According to transition-state theory on HSE06-D3(BJ)//r²SCAN+rVV10 with a ωB97M-V cluster correction, the reaction O-Ti(OtBu)3* + H2O → O-Ti(OH)(OtBu)2* + tBuOH (co-reactant's ligand exchange; following O-H* + Ti(OtBu)4 → O-Ti(OtBu)3* + tBuOH; the grafted Ti is bonded to one O of the surface) on hydroxylated α-cristobalite SiO2(101) (single silanols, 4.9 OH/nm²) (simulation cell of area 1.63 nm²) (remark: r2SCAN+rVV10 missed its lab check on barriers; a higher saddle may lie on the way; the products lie above the transition state) has a lg(r/s⁻¹) per vacant site for reaction from the gas phase at 100 °C and 1 Torr of 1.7, a lg(r/s⁻¹) per vacant site for reaction from the gas phase at 200 °C and 1 Torr of 1.6, a lg(r/s⁻¹) per vacant site for reaction from the gas phase at 300 °C and 1 Torr of 1.6, a lg(r/s⁻¹) per vacant site for reaction from the gas phase at 400 °C and 1 Torr of 1.5, a base-10 log of the elementary-step rate constant, in s⁻¹, from the adsorbed initial state at 100 °C of 3.4 and a base-10 log of the elementary-step rate constant, in s⁻¹, from the adsorbed initial state at 200 °C of 5.2.